DFT results

compound	space group	theory	result
Ga2Cd3Te6	C2	r2SCAN+rVV10	calculated density 5.70 g cm⁻³; decomposition energy ΔE_d (compound minus competing phases) 17 meV/atom; cohesive energy per atom 2.71 eV atom⁻¹
Pd7Np	Fm-3m	r2SCAN meta-GGA	largest atom-resolved magnetic moment 2.94 μ_B; volume magnetization μ_0M 0.00 T; absolute value of the spin polarization at E_F 0.00 %; energy gain of the FM state over the most stable alternative spin configuration -77 meV per magnetic atom